crystal & case & method & remark & result \\
\hline
A-type lanthanum oxide & interstitial nitrogen atom (N$_{i}$), most stable configuration on the diffusion path & DFT-PBEsol & not checked against measurements & lowest principal elastic dipole moment at charge +3 and E$_F$ = E$_v$ (positive sign: defect expands the lattice) 7.3 eV; middle principal elastic dipole moment at charge +3, Fermi level at VBM (sign convention: positive expands the crystal) 8.8 eV; highest elastic dipole principal value for the defect with charge +3, Fermi level at the top of the valence band (expansion positive) 17.4 eV \\
gaseous PtCl3 & name: platinum trichloride & ωB97M-V//ωB97X-D3(BJ) & - & weight of Pt-centered 5d orbitals in the relaxed anion's excess-electron orbital 62 %; weight of Cl-centered 3p orbitals in the relaxed anion's excess-electron orbital 38 %; r$_{rms}$ of the extra electron's orbital in the relaxed anion 1.8 Å \\
N adlayer on the Si-terminated C54 TiSi$_2$(111) surface & in-plane cell area 1.36 nm² & rev-vdW-DF2 & the surface itself rearranges; at best metastable in rev-vdW-DF2; lies above a mixture of thinner and denser layers in rev-vdW-DF2 & work function at a coverage of 11.0 per nm² 4.95 eV; q$_{Bader}$ per adsorbate (average, 11.0 nm⁻²) -2.01 e \\
4H-silicon carbide & phosphorus-phosphorus pair (P$_{Si}$–P$_{C}$), 4H polytype, charge 0, on the C site with 4 Si at 1.88 to 1.90 Å and the Si site with 4 C at 1.88 to 1.89 Å, atom: P with 3 C at 1.81 to 1.82 Å, 1 P at 2.40 Å and 3 Si at 2.54 to 2.55 Å, part of the defect & DFT-r2SCAN & - & QTAIM atomic charge of P in the ground state 1.37 e \\
the aqueous reaction NH2OH + Si(OH)(OSiH3)3 → Si(OH)(ONH2)(OSiH3)2 + SiH3(OH) & undissociated molecules at 1 mol/L in pure water, no explicit solvent & DLPNO-CCSD(T)/CBS//B3LYP-D4 plus ωB97M-V/SMD solvation & checked against only a few measurements & ΔG$_{rxn}$ at 25 °C 17.6 kJ/mol \\
Cu(111) clean surface & reaction EtSH → SEt* + H* (dissociative adsorption), A = 0.88 nm² per surface cell & rev-vdW-DF2//r²SCAN+rVV10 & not checked against measurements & pre-reaction adsorption energy, negative when bound -0.73 eV; reaction energy from separated reactants to product -1.15 eV; reaction energy ΔE, separated reactants → product, at the most favorable site found -1.28 eV \\
(111) surface of platinum carrying 0.9 F per nm² on the terrace & etch step *PtF3 + *F → PtF4(g) (the Pt is an adatom, and takes F from the terrace), surface area of 1.07 nm² per cell & transition-state theory on r²SCAN+rVV10 & not checked against measurements; its electronic state is in doubt; the products lie above the transition state & lg(k/s⁻¹) for passage over the barrier at 25 °C 2.3; lg(k/s⁻¹) for passage over the barrier at 250 °C 6.7; lg(k/s⁻¹) for passage over the barrier at 600 °C 9.0 \\
unpassivated Ge(100) surface, p(2×2) reconstruction with buckled dimers & etch step CH3Cl(g) → CH3 (on 1 Ge) + Cl (on 1 Ge) (CH3Cl breaking its C-Cl bond), surface area of 1.28 nm² per cell & transition-state theory on r²SCAN+rVV10 & not checked against measurements & log10 of the pseudo-first-order rate constant in s⁻¹ per free site, from the gas at 1 Torr and 250 °C 4.3; log10 of the pseudo-first-order rate constant in s⁻¹ per free site, from the gas at 1 Torr and 600 °C 3.6; log10 of the rate constant (s⁻¹) from the adsorbed state at 25 °C 7.7; log10 of the rate constant (s⁻¹) from the adsorbed state at 250 °C 9.6; log10 of the rate constant (s⁻¹) from the adsorbed state at 600 °C 10.6 \\